Simulation summary

We ran PBEsol on SnLa2TiO6 (space group P21/c) and found that its mean electron effective mass is 0.69 m_e.

When Mg3 Se5 Sn3 Te1 (space group #156) is calculated with TASK, the mean electron effective mass is 0.76 m_e.

When CdB2SiO6 (space group R-3) is calculated with TASK, the mean electron effective mass is 0.63 m_e.

When Bi1 Lu1 O6 Sr2 (space group #225) is calculated with r²SCAN, the mean electron effective mass is 0.32 m_e.

We ran MVS on aluminum orthoniobate (AlNbO4) (space group #30) (remark: doubtful) and found that its mean electron effective mass is 3.12 m_e.

We ran AM05 on Cd3 F1 I2 P1 (space group #6) and found that its mean electron effective mass is 0.20 m_e.

We ran PBEsol on Ag2 Sc1 Se6 Sr2 Y1 (space group #8) and found that its mean electron effective mass is 0.42 m_e.

We ran r²SCAN on Al1 O6 Pb2 Ta1 (space group #148) and found that its mean electron effective mass is 0.28 m_e.